First-principles data

At the hybrid DFT (HSE06) level, Hg6Se4TeS in Cm shows a ΔE$_{mix}$ vs. P3m1 Hg$_{3}$Se$_{2}$Te and P3m1 Hg$_{3}$Se$_{2}$S of 1.166 meV/atom.